{"formula": "Li3IrF7", "sg": "Cm", "xc": "DFT-r2SCAN", "density of states effective mass for electrons [mₑ]": 18, "effective conduction band density of states (300 K) [per cm³]": 2e+21, "energy difference from the first conduction band to the next with the same spin [eV]": 2.85, "opposite-spin CB edge relative to the overall CB minimum [eV]": 2.67, "m_h* [mₑ]": 24, "hole density-of-states effective mass [mₑ]": 9.9}
{"formula": "BiPt₃O₆ (bismuth platinum oxide)", "sg": "Cmmm, no. 65", "xc": "DFT-r2SCAN", "Bi 6s projected DOS at the Fermi level (states/eV per Bi atom)": 0.025, "Bi 6p projected DOS at the Fermi level (states/eV per Bi atom)": 0.12, "Pt 5d projected DOS at the Fermi level (states/eV per Pt atom)": 0.44, "O 2p projected DOS at the Fermi level (states/eV per O atom)": 0.13}